Calculated properties

formula; case; theory; remark; result
α-cristobalite SiO2(101) slab with 4.9 single Si–OH groups per square nanometer of surface; "reaction O-Mg(C5H5)* + H2 → O-MgH* + CpH (co-reactant's ligand exchange; following O-H* + MgCp2 → O-Mg(C5H5)* + CpH; the grafted Mg is bonded to one O and one OH of the surface), calculated in a cell of 1.63 square nanometers"; HSE06-D3(BJ)//r²SCAN+rVV10 with a CCSD(T) cluster correction; r2SCAN+rVV10 missed its lab check on barriers; "activation barrier (from the adsorbed state) 1.35 eV; transition-state energy (relative to the separated reactants) 1.29 eV; reverse barrier (from the adsorbed products) 0.71 eV; overall barrier (largest rise from any state to a later one, desorption included) 1.35 eV"
Si(100)-(2×1) with NH2-Si-Si-H dimers, all oriented the same way along the row; reaction N-H* + SiH2Cl2 → N-SiH2Cl* + HCl (first ligand exchange), cell cross-section 1.18 nm² parallel to the surface; HSE06-D3(BJ)//r²SCAN+rVV10; "r2SCAN+rVV10 missed its lab check on barriers; a barrierless path may exist; a lower path may exist; the saddle covers only part of the step"; activation barrier (from the adsorbed state) 0.22 eV
β-Si3N4(0001) terminated with 6.0 NH2 and 6.0 NH groups per nm²; "reaction N-Ta(NMe2)4* + NH3 + NH3 → N-Ta(NH2)(NMe2)3* + HNMe2 + NH3 (co-reactant's ligand exchange; following N-H* + Ta(NMe2)5 → N-Ta(NMe2)4* + HNMe2; the grafted Ta is bonded to one NH of the surface), calculated in a cell of 1.50 square nanometers"; HSE06-D3(BJ)//r²SCAN+rVV10; r2SCAN+rVV10 missed its lab check on barriers; "activation barrier (from the adsorbed state) 0.99 eV; transition-state energy (relative to the separated reactants) 0.55 eV; reverse barrier (largest rise from a minimum to a saddle) 1.29 eV; overall barrier (largest rise from any state to a later one, desorption included) 0.99 eV"
H-saturated Ge(100)-(2×1) dimer surface, one H per dimer atom; reaction Ge-H* + SiH2Cl2 → Ge-SiH2Cl* + HCl (ligand exchange on a hydrogen-ended surface), cell cross-section 1.28 nm² parallel to the surface; ωB97M-V//r²SCAN+rVV10; not checked against measurements; "activation barrier (from the adsorbed state) 1.93 eV; transition-state energy (relative to the separated reactants) 1.57 eV; reverse barrier (from the adsorbed products) 1.32 eV; overall barrier (largest rise from any state to a later one, desorption included) 1.93 eV"